{"formula": "Ag2 Ba1 Mg1 O8 V2", "sg": "P3̄, No. 147", "xc": "r2SCAN", "highest phonon frequency [cm-1]": 930, "highest longitudinal phonon frequency at gamma [cm-1]": 930}
{"formula": "Ba3Fe2NbO9", "sg": "P-3m1", "xc": "r2SCAN+U", "remark": "may be too low, without LO-TO splitting", "highest phonon frequency [cm-1]": 753}
{"formula": "Ag2 Ba1 O3", "sg": "Pmmn, No. 59", "xc": "r2SCAN", "remark": "has imaginary modes; may be too low, without LO-TO splitting", "highest phonon frequency [cm-1]": 535}
{"formula": "Ca2 Mo1 O6 Sn1", "sg": "P2₁/c, No. 14", "xc": "r2SCAN", "highest phonon frequency [cm-1]": 729, "mean phonon frequency [cm-1]": 334, "Debye temperature of the mean phonon frequency [K]": 641, "widest phonon gap [cm-1]": 43, "zero point energy [meV/atom]": 62.1, "isochoric specific heat at 298 K [J/(g K)]": 0.505}